Computed values

RPBE//rev-vdW-DF2 gives I adatom on PF3-precovered (4.0 per nm²), Si-terminated tetragonal MoSi2(112) (1.24 nm² of surface per periodic cell) (remark: the same calculation in rev-vdW-DF2 missed its lab check on clean surfaces; the layer rearranges into a lower form than its reference; an adsorbed state may be short-lived; the layer has a lower arrangement that the search missed; the search may have missed a lower arrangement of the layer) an adsorption energy E_ads (negative = bound) of -2.15 eV.

optB88-vdW//rev-vdW-DF2 gives Ru(EtCp)2 adsorbed on Ru(10-15) precovered with 5.9 NH per nm² (1.69 nm² of surface per periodic cell) (remark: the same calculation in rev-vdW-DF2 missed its lab check on clean surfaces; the layer rearranges into a higher form than its reference, and a lower one may exist; an adsorbate's ring lies on the surface, and has nearly left its metal; an adsorbed state may be short-lived; the search may have missed a lower arrangement of the layer) an adsorption energy E_ads (negative = bound) of -1.22 eV and an E_ads − E_ads(clean surface), positive if weaker of 1.64 eV.